Simulation summary

MgCu2Ga (space group Fm-3m) by PET-OMAD-S (machine-learned potential) => bulk elastic modulus 93 GPa
rhombohedral Au₂In₃Ag (space group R3m, rhombohedral) by PET-OMAD-S (machine-learned potential) => bulk elastic modulus 74 GPa
trigonal SrMg₇O₈ (space group P3m1, trigonal) by BEEF-vdW => bulk elastic modulus 100 GPa
monoclinic BaCdSn₂Te₄ (space group P2/m, monoclinic) by GGA-PBEsol => bulk elastic modulus 42 GPa
TaRhCo (space group P63/mmc) by HSE => bulk elastic modulus 279 GPa
tetragonal YNbO₄ (space group I4₁/amd, tetragonal) by GGA-PBEsol => bulk elastic modulus 135 GPa
trigonal MgAu₃In₂ (space group P3̄m1, trigonal) by GGA-PBEsol (remark: doubtful: it relaxed to a cell whose proportions differ from the given one's by over 8%) => bulk elastic modulus 90 GPa
rhombohedral TeSO₆ (space group R3̄, rhombohedral) by GGA-PBEsol => bulk elastic modulus 137 GPa
Be6Te5O (space group P31m) by DFT-LDA => bulk elastic modulus 76 GPa
monoclinic Sr₂LaNbO₆ (space group C2/m, monoclinic) by GGA-PBEsol => bulk elastic modulus 132 GPa
Fr2Na3I5 (space group C2/m) by r²SCAN => bulk elastic modulus 12 GPa
ScHfZnIn (space group P4mm) by GGA-PBEsol => bulk elastic modulus 95 GPa
tetragonal Nb₃MoRu₂ (space group P4/mmm, tetragonal) by HSE12s => bulk elastic modulus 257 GPa
tetragonal Li₂CaOSe (space group P4/mmm, tetragonal) by SevenNet-l3i5 (machine-learned potential) => bulk elastic modulus 60 GPa
Zr4Te3Se (space group C2) by PET-OMat-S (machine-learned potential) => bulk elastic modulus 103 GPa
Y4Co4Si3Ge (space group I4mm) by GGA-PBEsol => bulk elastic modulus 103 GPa